Simulation summary

r2SCAN+rVV10 run on GaSbCl (space group P-3m1) finished: E_form = -0.62 eV/atom
r²SCAN run on KInCl3F (space group P-6c2) finished: E_form = -1.98 eV/atom
r²SCAN run on Cs2CuP (space group Cmcm) finished: E_form = -0.40 eV/atom
r²SCAN run on HfTi2 (space group P6/mmm) finished: E_form = -0.02 eV/atom
r²SCAN run on ThMo2SiC (space group Cmcm) finished: E_form = -0.50 eV/atom
r2SCAN+rVV10 run on SrCaTi2O6 (space group Cmcm) finished: E_form = -3.50 eV/atom
r²SCAN run on Ga6S7 (space group P3m1) finished: E_form = -0.76 eV/atom
GGA-PBEsol run on Li3P2 (space group Immm) finished: E_form = -0.58 eV/atom